Computed values

With r²SCAN+rVV10, we obtain for the etch step (*Si)2(*SiCl)GeCl + HCl(g) → (*Si)(*SiCl)GeCl2 + *SiH (HCl breaking the Ge-Si back bond) on Si0.5Ge0.5(100)-(2×1), with one Cl on each dimer atom (at the Ge that starts bonded to Cl at 2.16, Si at 2.40, Si at 2.41 and Si at 2.46 Å, whose 2.41 Å bond breaks, 1.22 nm² cell) (remark: one random arrangement of the alloy) a d(Ge–Cl) of the new bond in the product of 2.16 angstrom and a d(Si–H) of the new bond in the product of 1.49 angstrom.

Calculations on the reaction Ir(MeCp)(chd)* → Ir(cyclo[CH2CHCHCHCHCH])(MeCp)* + H* on Ir(211) precovered with 7.7 NH per nm² (1.82 nm² cell, chd: 1,3-cyclohexadiene) with harmonic transition-state theory on RPBE//rev-vdW-DF2 (remark: the barrier may be far too high, as the path may not begin at the reactant's lowest pose; the barrier may be too low, as DFT didn't follow the whole path; DFT didn't follow the whole path; may be too fast, as any rise to the separated fragments isn't counted) yield a log10 of the reactive uptake coefficient at 300 °C, excluding site blocking by the layer of -30.5.